Calculated properties

* wurtzite gallium nitride, As substitutional on Ga, q = +2, w/o free-carrier scattering, directional avg.: PBEsol (partly with r²SCAN force constants) + T-matrix and Boltzmann transport (remark: the same calculation in r2SCAN missed its lab check on dopants that give free carriers; the defect's scattering is probably a little low) lattice thermal conductivity at 300 K (1e17 defects/cm³) 224 W/(m K), lattice thermal conductivity at 300 K (1e18 defects/cm³) 223 W/(m K), lattice thermal conductivity at 300 K (1e19 defects/cm³) 214 W/(m K), lattice thermal conductivity at 300 K (1e20 defects/cm³) 168 W/(m K), lattice thermal conductivity at 300 K (1e21 defects/cm³) 96.2 W/(m K)
* c-boron nitride, W substitutional on B, q = +1, S = 2/2, without phonon–carrier scattering, n_def = 1×10²⁰ cm⁻³: PBEsol (partly with r²SCAN force constants) + T-matrix and Boltzmann transport (remark: the same calculation in r2SCAN missed its lab check on dopants that give free carriers; the defect's scattering is probably a little low; leaves out scattering by the defect's spin or reorientation; from a small supercell, whose images affect the defect strongly) lattice thermal conductivity at 300 K (free paths limited by boundaries to 20 nm) 57.3 W/(m K), lattice thermal conductivity at 300 K (free paths limited by boundaries to 100 nm) 139 W/(m K), lattice thermal conductivity at 300 K (free paths limited by boundaries to 1000 nm) 234 W/(m K)